HSE06 hybrid DFT run on NaGeCl3 [R3c], neutral Ge vacancy, 30-atom cell, from the pure elements (remark: doubtful: it includes the strain energy of another functional's geometry) finished: energy of formation = 1.00 eV
DFT (PBEsol) run on Sn2GeSiO8 [P2/m], neutral Ge vacancy, 48-atom cell, from the pure elements finished: energy of formation = 11.79 eV
r2SCAN meta-GGA run on HfTiMoSi6 [P2], neutral Mo_Hf center, 36-atom cell, from the pure elements finished: energy of formation = 0.03 eV
MACE-MPA-0 (machine-learned potential) run on Pd5Sn7 [I4mm], neutral V_Pd center (10-fold site), 36-atom cell, Sn-rich finished: energy of formation = 0.22 eV
DFT (PBEsol) run on Sc4PSe2S [P2/m], neutral S_i center, 32-atom cell, from the pure elements finished: energy of formation = 2.34 eV
DFT (PBEsol) run on Mg2Cd2ZnTe5 [Cm], neutral Cu_i center, 40-atom cell, from the pure elements finished: energy of formation = 1.75 eV
r2SCAN meta-GGA run on BaCaGa2Si2 [P63/mmc], neutral V_Si center, 36-atom cell, from the pure elements finished: energy of formation = 1.71 eV
rev-vdW-DF2 run on PdCu4In [F-43m], neutral H_i center, 24-atom cell, from the pure elements (remark: doubtful: it includes the strain energy of another functional's geometry) finished: energy of formation = 0.44 eV
DFT (PBEsol) run on In4AlN5 [Cm], neutral V_N center (site 1 of 5), 30-atom cell, from the pure elements finished: energy of formation = 2.04 eV
DFT-LDA run on Mg3Pb4S3Se4 [R3m], neutral V_Pb center (site 1 of 4), 42-atom cell, from the pure elements (remark: doubtful: it includes the strain energy of another functional's geometry) finished: energy of formation = 1.93 eV
DFT (PBEsol) run on Zr3Pt2AuAl3 [P31m], neutral Au_Zr center, 54-atom cell, from the pure elements finished: energy of formation = 1.51 eV
HSE06 hybrid DFT run on Ga4Al2As5Sb [P1], neutral Al_Ga center (site 2 of 4), 24-atom cell, from the pure elements (remark: doubtful: it includes the strain energy of another functional's geometry) finished: energy of formation = -0.34 eV
SevenNet-0 (machine-learned potential) run on Y9In3O2 [P-3m1], neutral Y vacancy (14-fold site), 28-atom cell, from the pure elements finished: energy of formation = 0.30 eV
SevenNet-0 (machine-learned potential) run on Ga5As3Sb2 [Cm], neutral V_Ga center (next to 4 As), 30-atom cell, from the pure elements finished: energy of formation = 2.08 eV
r2SCAN meta-GGA run on LaSc2BiO6 [Pmm2], neutral Sc vacancy, 30-atom cell, from the pure elements finished: energy of formation = 12.49 eV
r2SCAN meta-GGA run on CoBiAsO5 [P-1], neutral Li_i center, 32-atom cell, from the pure elements finished: energy of formation = -0.52 eV